First-principles data

optB88-vdW//rev-vdW-DF2 run on CH* → C* + H* on C-precovered Rh(211) (5.6 C atoms/nm²), surface cell area 1.07 nm² (remark: the same calculation in rev-vdW-DF2 missed its lab check on clean surfaces' barriers; the layer rearranges into a lower form than its reference; the layer has a lower arrangement that the search missed; the surface itself rearranges; counts from the reactant's rearranged layer) finished: forward barrier E_a,fwd, referenced to the adsorbed reactant = 1.20 eV, E_TS − E(separately adsorbed products) = 0.69 eV